{"formula": "clean Cu(111)", "case": "reaction [C6H13S]* + Ru(tmm)(CO)3 → [C6H13S]Ru(tmm)(CO)2* + CO (Ru(tmm)(CO)3 = tricarbonyl(trimethylenemethane)ruthenium) at a full inhibitor layer of hexanethiol (bound by HexSH → C6H13S* + ½ H2; 6.1 per nm²), less one molecule per cell,, 1.48 nm² supercell, gas pressure 10 Pa", "xc": "transition-state theory on optB88-vdW//r2SCAN+rVV10", "remark": "not checked against measurements; a structure isn't fully relaxed; from a constrained structure, not a true saddle; the final products' energy is unknown; with estimated vibrations", "log10 of the net rate per site in s⁻¹ at 150 °C, for this reaction in the absence of competing ones": -34.7, "log10 of the net rate per site in s⁻¹ at 250 °C, for this reaction in the absence of competing ones": -28.3, "log10 of the net rate per site in s⁻¹ at 350 °C, for this reaction in the absence of competing ones": -23.9}
{"formula": "bare TiN(100)", "case": "reaction RuCpEt(CO)2 → Ru(C5H5)(CO)2* + Et* (RuCpEt(CO)2 = dicarbonyl(cyclopentadienyl)(ethyl)ruthenium) at a full inhibitor layer of acetic acid (bound by AcOH → C2H3O2* + ½ H2; 5.6 per nm²), 1.78 nm² cell, gas at 10 Pa", "xc": "transition-state theory on r2SCAN+rVV10", "remark": "not checked against measurements; a product has no bond to the surface, and might desorb; an unconfirmed saddle; other bonds change too; the product can fall back, so it assumes a further step that takes 1 s; with estimated vibrations", "log10 of the net rate per site in s⁻¹ at 150 °C, for this reaction in the absence of competing ones": -33.1, "log10 of the net rate per site in s⁻¹ at 250 °C, for this reaction in the absence of competing ones": -29.6, "log10 of the net rate per site in s⁻¹ at 350 °C, for this reaction in the absence of competing ones": -27.2}
{"formula": "amorphous MoO3 with 4.1 OH/nm² (model of the native oxide on Mo)", "case": "reaction [C5H5N]* + Ru(tmm)(CO)3 → [C5H5N]Ru(tmm)(CO)2* + CO (Ru(tmm)(CO)3 = tricarbonyl(trimethylenemethane)ruthenium) at a full inhibitor layer of pyridine (bound by pyridine → C5H4N* + H*; 2.0 per nm²), less one molecule per cell,, 1.46 nm² supercell, gas pressure 10 Pa", "xc": "transition-state theory on r2SCAN+rVV10", "remark": "not checked against measurements; a structure isn't fully relaxed; from a constrained structure, not a true saddle; one patch of a glass that a learned potential made; with estimated vibrations", "log10 of the net rate per site in s⁻¹ at 150 °C, for this reaction in the absence of competing ones": -21.7, "log10 of the net rate per site in s⁻¹ at 250 °C, for this reaction in the absence of competing ones": -17.7, "log10 of the net rate per site in s⁻¹ at 350 °C, for this reaction in the absence of competing ones": -14.9}
{"formula": "clean Rh(111)", "case": "reaction [C6H5N]H* + Hf(NMe2)4 → [C6H5N]Hf(NMe2)3* + HNMe2 (Hf(NMe2)4 = tetrakis(dimethylamido)hafnium) at a full inhibitor layer of aniline (bound by aniline → C6H6N* + ½ H2; 3.0 per nm²), 0.99 nm² supercell, gas pressure 10 Pa", "xc": "transition-state theory on r2SCAN+rVV10", "remark": "not checked against measurements; r2SCAN+rVV10's magnetism here may be an artefact; with estimated vibrations", "log10 of the net rate per site in s⁻¹ at 150 °C, for this reaction in the absence of competing ones": -2.6, "log10 of the net rate per site in s⁻¹ at 250 °C, for this reaction in the absence of competing ones": -3.4, "log10 of the net rate per site in s⁻¹ at 350 °C, for this reaction in the absence of competing ones": -3.9}
{"formula": "clean Ru(0001)", "case": "reaction Hf(NMe2)4 → Hf(NMe2)3* + NMe2* (Hf(NMe2)4 = tetrakis(dimethylamido)hafnium) at a full inhibitor layer of 1,2-ethanedithiol (bound by ethanedithiol → C2H5S2* + ½ H2; 3.2 per nm²), less one molecule per cell,, 1.57 nm² supercell, gas pressure 10 Pa", "xc": "transition-state theory on rev-vdW-DF2//r2SCAN+rVV10", "remark": "not checked against measurements; an unconfirmed saddle; the inhibitors move aside, over an unknown barrier; the product can fall back, so it assumes a further step that takes 1 s; with estimated vibrations", "log10 of the net rate per site in s⁻¹ at 150 °C, for this reaction in the absence of competing ones": -16.2, "log10 of the net rate per site in s⁻¹ at 250 °C, for this reaction in the absence of competing ones": -17.0, "log10 of the net rate per site in s⁻¹ at 350 °C, for this reaction in the absence of competing ones": -17.4}
{"formula": "amorphous SiO2 with 4.1 OH/nm²", "case": "reaction O-H* + Co(iPr-amd)2 → O-Co(iPr-amd)* + HiPr-amd (Co(iPr-amd)2 = bis(N,N'-diisopropylacetamidinato)cobalt), 1.45 nm² supercell, gas pressure 10 Pa", "xc": "transition-state theory on rev-vdW-DF2//r2SCAN+rVV10", "remark": "this method missed its lab check on sticking probabilities; from a constrained structure, not a true saddle; its electronic state is in doubt; one patch of a glass that a learned potential made; the slab has a lower form; with estimated vibrations", "log10 of the net rate per site in s⁻¹ at 150 °C, for this reaction in the absence of competing ones": 0.2, "log10 of the net rate per site in s⁻¹ at 250 °C, for this reaction in the absence of competing ones": -1.3, "log10 of the net rate per site in s⁻¹ at 350 °C, for this reaction in the absence of competing ones": -2.4, "log10 of the net rate per site in s⁻¹ at 450 °C, for this reaction in the absence of competing ones": -3.1}
{"formula": "Mo(110), with half a layer of O in threefold hollows (2×1)", "case": "reaction Hf(NMe2)4 → C8H23HfN4* + H* (by C-H scission, on the surface's metal atoms; Hf(NMe2)4 = tetrakis(dimethylamido)hafnium) at a full inhibitor layer of aniline (bound by aniline → C6H6N* + ½ H2; 3.9 per nm²), less one molecule per cell,, 1.82 nm² cell, gas at 10 Pa", "xc": "transition-state theory on rev-vdW-DF2//r2SCAN+rVV10", "remark": "not checked against measurements; assumes that the H is carried off; with estimated vibrations", "log10 of the net rate per site in s⁻¹ at 150 °C, for this reaction in the absence of competing ones": -6.8, "log10 of the net rate per site in s⁻¹ at 250 °C, for this reaction in the absence of competing ones": -6.9, "log10 of the net rate per site in s⁻¹ at 350 °C, for this reaction in the absence of competing ones": -7.0}
{"formula": "clean W(110)", "case": "reaction C8H20NSi* → CH2* + C7H18NSi* at a full inhibitor layer of (tert-butyl)(dimethylamino)dimethylsilane (bound by SiMe2(tBu)(NMe2) → SiC8H20N* + ½ H2; 2.0 per nm²), 1.48 nm² supercell", "xc": "transition-state theory on rev-vdW-DF2//r2SCAN+rVV10", "remark": "r2SCAN+rVV10 missed its lab check on layers' densities and losses; faster ways of decomposing weren't searched; the product can fall back, so it assumes a further step that takes 1 s; the products may lie far above their lowest places; with estimated vibrations", "log10 of the net rate per site in s⁻¹ at 150 °C, for this reaction in the absence of competing ones": 1.2, "log10 of the net rate per site in s⁻¹ at 250 °C, for this reaction in the absence of competing ones": 0.9, "log10 of the net rate per site in s⁻¹ at 350 °C, for this reaction in the absence of competing ones": 0.7, "log10 of the net rate per site in s⁻¹ at 450 °C, for this reaction in the absence of competing ones": 0.5}
{"formula": "amorphous HfO2 with 6.7 OH per nm²", "case": "reaction C6H15OSi* + H2O → C6H16OSi + OH* at a full inhibitor layer of butyl(dimethylamino)dimethylsilane (bound by SiMe2(nBu)(NMe2) + H* → SiC6H15* + C2H7N; 2.5 per nm²), 1.19 nm² cell, gas at 10 Pa", "xc": "transition-state theory on optB88-vdW//r2SCAN+rVV10", "remark": "r2SCAN+rVV10 missed its lab check on layers' densities and losses; crowded by its periodic images; one patch of a glass that a learned potential made; other bonds change too; the loss may only thin the layer", "log10 of the net rate per site in s⁻¹ at 150 °C, for this reaction in the absence of competing ones": -2.1, "log10 of the net rate per site in s⁻¹ at 250 °C, for this reaction in the absence of competing ones": -0.2, "log10 of the net rate per site in s⁻¹ at 350 °C, for this reaction in the absence of competing ones": 1.1, "log10 of the net rate per site in s⁻¹ at 450 °C, for this reaction in the absence of competing ones": 2.0}
{"formula": "NiAl(110) (clean surface)", "case": "reaction MoO2Cl2 → MoOCl2* + O* at a full inhibitor layer of butanethiol (bound by BuSH → C4H9S* + ½ H2; 6.5 per nm²), less one molecule per cell,, 0.92 nm² supercell, gas pressure 10 Pa", "xc": "transition-state theory on optB88-vdW//r2SCAN+rVV10", "remark": "not checked against measurements; from a constrained structure, not a true saddle; the adsorbed precursor is ionized, so this holds only at about one per cell; the inhibitors move aside, over an unknown barrier; the rate leaves out the wait in a deeper state, so may be far too fast; the reference layer relaxed to a lower form; the top may be a constrained point on the way into the layer; with estimated vibrations", "log10 of the net rate per site in s⁻¹ at 250 °C, for this reaction in the absence of competing ones": -0.7, "log10 of the net rate per site in s⁻¹ at 400 °C, for this reaction in the absence of competing ones": -0.7, "log10 of the net rate per site in s⁻¹ at 550 °C, for this reaction in the absence of competing ones": -0.6}
{"formula": "hydroxylated monoclinic ZrO2(-111) (4.5 bridging OH per nm²) bearing the product of O-H* + MoOF4 → O-MoOF3* + HF", "case": "reaction MoOF3* + H2 → MoHOF2* + HF, 1.33 nm² supercell, gas pressure 10 Pa", "xc": "transition-state theory on optB88-vdW//r2SCAN+rVV10", "remark": "not checked against measurements; includes a rearrangement of the surface; the saddle may be that of another motion", "log10 of the net rate per site in s⁻¹ at 150 °C, for this reaction in the absence of competing ones": -13.0, "log10 of the net rate per site in s⁻¹ at 250 °C, for this reaction in the absence of competing ones": -9.9, "log10 of the net rate per site in s⁻¹ at 350 °C, for this reaction in the absence of competing ones": -7.8, "log10 of the net rate per site in s⁻¹ at 450 °C, for this reaction in the absence of competing ones": -6.3}
{"formula": "bare Co(0001)", "case": "reaction Ru(tmm)(CO)3 → Ru(tmm)(CO)2* + CO* (Ru(tmm)(CO)3 = tricarbonyl(trimethylenemethane)ruthenium) at a full inhibitor layer of (dimethylamino)trimethylsilane (bound by SiMe3(NMe2) → SiC5H14N* + ½ H2; 2.0 per nm²), 1.47 nm² cell, gas at 10 Pa", "xc": "transition-state theory on r2SCAN+rVV10", "remark": "not checked against measurements; from a constrained structure, not a true saddle; the inhibitors move aside, over an unknown barrier; the product can fall back, so it assumes a further step that takes 1 s; the top may be a constrained point on the way into the layer; with estimated vibrations", "log10 of the net rate per site in s⁻¹ at 150 °C, for this reaction in the absence of competing ones": 3.1, "log10 of the net rate per site in s⁻¹ at 250 °C, for this reaction in the absence of competing ones": 2.3, "log10 of the net rate per site in s⁻¹ at 350 °C, for this reaction in the absence of competing ones": 0.3}
{"formula": "amorphous Si3N4 with 4.3 NH2 and 4.3 NH per nm², carrying the product of N-H* + Ru(acac)2(CO)2 → N-Ru(acac)(CO)2* + Hacac", "case": "reaction Ru(acac)(CO)2* + H2 → RuH(CO)2* + Hacac, 2.33 nm² supercell, gas pressure 10 Pa", "xc": "transition-state theory on optB88-vdW//r2SCAN+rVV10", "remark": "not checked against measurements; its edge-sharing tetrahedra may be unusually reactive; one patch of a glass that a learned potential made; the precursor's own reaction is doubtful; the slab has a lower form", "log10 of the net rate per site in s⁻¹ at 150 °C, for this reaction in the absence of competing ones": -5.7, "log10 of the net rate per site in s⁻¹ at 250 °C, for this reaction in the absence of competing ones": -4.2, "log10 of the net rate per site in s⁻¹ at 350 °C, for this reaction in the absence of competing ones": -3.2, "log10 of the net rate per site in s⁻¹ at 450 °C, for this reaction in the absence of competing ones": -2.4}
{"formula": "amorphous Al2O3 with 7.2 OH per nm²", "case": "reaction Ru(acac)2(CO)2 → Ru(acac)2(CO)* + CO (Ru(acac)2(CO)2 = bis(acetylacetonato)dicarbonylruthenium), 2.22 nm² cell, gas at 10 Pa", "xc": "transition-state theory on ωB97M-V//r2SCAN+rVV10", "remark": "r2SCAN+rVV10 missed its lab check on sticking probabilities; a higher saddle may lie on the way; an unconfirmed saddle; an upper limit; one patch of a glass that a learned potential made; the slab has a lower form; with estimated vibrations", "log10 of the net rate per site in s⁻¹ at 150 °C, for this reaction in the absence of competing ones": -3.9, "log10 of the net rate per site in s⁻¹ at 250 °C, for this reaction in the absence of competing ones": -3.4, "log10 of the net rate per site in s⁻¹ at 350 °C, for this reaction in the absence of competing ones": -3.3, "log10 of the net rate per site in s⁻¹ at 450 °C, for this reaction in the absence of competing ones": -3.3}
{"formula": "native oxide of tungsten, modeled as amorphous WO3 with 4.1 OH per nm²", "case": "reaction O-[C6H11]* + HfCl4 → O-HfCl3* + [C6H11]Cl at a full inhibitor layer of 3-hexyne (bound by hexyne + H* → C6H11*; 2.7 per nm²), 1.46 nm² supercell, gas pressure 10 Pa", "xc": "transition-state theory on rev-vdW-DF2//r2SCAN+rVV10", "remark": "not checked against measurements; from a constrained structure, not a true saddle; one patch of a glass that a learned potential made; the separated products may be too high; with estimated vibrations", "log10 of the net rate per site in s⁻¹ at 150 °C, for this reaction in the absence of competing ones": -19.1, "log10 of the net rate per site in s⁻¹ at 250 °C, for this reaction in the absence of competing ones": -15.7, "log10 of the net rate per site in s⁻¹ at 350 °C, for this reaction in the absence of competing ones": -13.3}
{"formula": "H/Si(100)-(2×1) at one H per dimer atom", "case": "reaction MoO2Cl2 → MoOCl2* + O*, 1.18 nm² supercell, gas pressure 10 Pa", "xc": "transition-state theory on HSE06-D3(BJ)//r2SCAN+rVV10", "remark": "r2SCAN+rVV10 missed its lab check on sticking probabilities; a lower, reacted state exists; a spin crossing wasn't calculated; a structure isn't fully relaxed; the path was followed in a higher electronic state; the product can fall back, so it assumes a further step that takes 1 s; with estimated vibrations", "log10 of the net rate per site in s⁻¹ at 150 °C, for this reaction in the absence of competing ones": -7.3, "log10 of the net rate per site in s⁻¹ at 250 °C, for this reaction in the absence of competing ones": -6.0, "log10 of the net rate per site in s⁻¹ at 350 °C, for this reaction in the absence of competing ones": -5.0, "log10 of the net rate per site in s⁻¹ at 450 °C, for this reaction in the absence of competing ones": -4.3}